First-principles data

Crystal; System; Functional; Remark; Stable charge state at the VBM of 4H-SiC [e]; Equilibrium defect charge with EF aligned to the bottom of the conduction band of 4H-SiC [e]
H at an O vacancy near the interface of SiO2 with the polar faces of 4H-SiC; 2.6 Å from interface 1 on the amorphous SiO2 side, Si-face (0001) 4H-SiC/SiO2 interface; TASK; "one site in one model; shallow levels aren't counted; the passivant doesn't stay bonded at the defect"; 1; -1